Simulation summary

With B3LYP-D4/C-PCM with no outer waters, we obtain for [BiF3(H2O)2] in aqueous solution (distorted square pyramidal, singlet) a O-H bond length of the most positive H of 0.972 Å, a zero-point energy of 134.4 kJ/mol and a coordination number of Bi of 5.
With rev-vdW-DF2, we obtain for the Si-terminated C54 TiSi2(111) slab with As substituted at one Si site 3.1 Å below the surface (axes a < b < c) (remark: the clean surface is partly reconstructed) a height of As above the clean surface's top atoms of -3.11 Å, a displacement of As from the lattice site of 0.02 Å, a distance from As to the nearest Ti of 2.53 Å, a distance from As to the nearest Si of 2.58 Å, a Bader charge of As of -0.83 e and a largest displacement of a host atom of 0.16 Å.
With PBE0-D3(BJ)/SMD//B3LYP-D4, we obtain for H3O⁺-assisted cleavage of the Si–N bond by HF in water for the Si(CH3)(NH2)2-NHSiH3 cluster model of SiCN (3 further explicit waters, etchant at 1 mol/L, its parts already together, associative path) (remark: this method missed its lab check; the change with temperature is unreliable; probably overstates the barrier, as another protonated group would leave first; another path, with a much lower barrier, may be taken instead; ωB97M-V's Si-N barriers are far below those from measured etch rates) a log10 of the Eyring rate per bond in s⁻¹ (80 °C, 1 mol/L of preassociated etchant) of 6.2.
Calculations on the reaction [C2H5O]* + HfCl4 → Cl* + [C2H5O]HfCl3 at a full inhibitor layer of ethanol (bound by EtOH → C2H5O* + ½ H2; 5.9 per nm²) on clean Mo(110) surface (1.54 nm² cell) with optB88-vdW//r2SCAN+rVV10 (remark: not checked against measurements; the separated products may be too high) yield a reaction energy (from the separated reactants to the separated products) of -0.56 eV.
Calculations on a C atom (in C6H15InN; bonded to 2 H, N and C) of reacted (3-dimethylaminopropyl)dimethylindium (split into C6H15InN (on Cu) and CH3 (on Cu)) on clean Cu(111) surface (coverage 1.14 per nm²) with r2SCAN on r2SCAN+rVV10 geometries (remark: other products may be lower) yield a Bader charge of C (ground state) of 0.30 e, a Bader charge of C (with the core hole, counting its charge) of -0.78 e and an adsorbate's gain of Bader electrons with the core hole (which overstates the charge transfer) of 0.55.
Calculations on the extrinsic SF on (0001) in hexagonal InN (P63mc, hexagonal) with HSE06 on r2SCAN geometries (remark: not checked against measurements) yield a fault energy of 152 mJ/m².
Calculations on the reaction O-H* + WF6 → O-WF5* + HF on OH-terminated amorphous SiO2 (4.1 OH nm⁻²) (1.45 nm² cell) with ωB97M-V//r2SCAN+rVV10 (remark: r2SCAN+rVV10 missed its lab check on barriers; one patch of a glass that a learned potential made; the slab has a lower form) yield an activation barrier (from the adsorbed state) of 0.64 eV and a transition-state energy (relative to the separated reactants) of 0.09 eV.
Calculations on gaseous ZrCp2Cl⁻ (singlet, anion of: chlorobis(cyclopentadienyl)zirconium) with ωB97M-V//ωB97X-D3(BJ) (remark: a ground state's spin is unsure) yield an electronic energy of the triplet relative to the singlet of 0.08 eV.